Computed values

We ran HISS on an O vacancy with added 2 H near the interface of amorphous Al2O3 on amorphous InGa3Zn2O8 (0.8 Å into the amorphous InGa3Zn2O8 from interface 2) (remark: one site in one model; shallow levels aren't counted; the passivant doesn't stay bonded at the defect) and found that its stable charge with the Fermi level at the VBM of amorphous InGa3Zn2O8 is 4 e and its stable charge with the Fermi level at the CBM of amorphous InGa3Zn2O8 is 2 e.
We ran HISS on V_O–2H complex near the interface of a-HfO₂ on a-InGa₃Zn₂O₈ (in the amorphous InGa₃Zn₂O₈, 1.4 Å away from interface 1) (remark: one site in one model; shallow levels aren't counted; the passivant doesn't stay bonded at the defect; includes a wider rearrangement of the stack) and found that its stable charge with the Fermi level at the VBM of amorphous InGa3Zn2O8 is 4 e and its stable charge with the Fermi level at the CBM of amorphous InGa3Zn2O8 is 2 e.